{"formula": "otherwise unpassivated Si(001)-(2×1)", "case": "reaction CH3* + H* → CH4(g) (recombinative desorption) at neighbouring atoms of two dimers in one row (Si-CH3 and Ge-H), in-plane supercell area 2.36 nm²", "xc": "RPBE//r2SCAN+rVV10", "remark": "r2SCAN+rVV10 missed its lab check on barriers", "activation energy barrier (Ea) [eV]": 2.26, "reverse barrier from the adsorbed products [eV]": 1.69}